- InGaZnO₄ with an amorphous structure, Ga atom (bonded to 4 O; to 5 O without the defect; 2.36 Å from the defect) at an O vacancy (charge 0; the missing O was bonded to 2 In, 1 Ga and 1 Zn; nearest metals In at 2.0 Å, In at 2.1 Å, Ga at 2.4 Å, Zn at 2.4 Å and In at 3.2 Å): r2SCAN (remark: such values missed their lab check; a learned potential made the glass) ⁷¹Ga quadrupolar coupling constant C_Q -13.4 MHz, EFG asymmetry parameter η 0.30